1. RbLaHgBr6 [P312], at 1 gigapascals: SevenNet-0 (machine-learned potential) (remark: without LO-TO splitting) ω_max(Γ) 149 1/cm
2. L10 NiPd: PET-OMat-S (machine-learned potential) (remark: without LO-TO splitting) ω_max(Γ) 238 1/cm
3. MgCu4Zn [F-43m]: HSE06 (remark: without LO-TO splitting) ω_max(Γ) 316 1/cm
4. W2Co3Al [Cmmm], biaxially strained by -3.6% in the (001) plane: PBEsol (remark: without LO-TO splitting) ω_max(Γ) 453 1/cm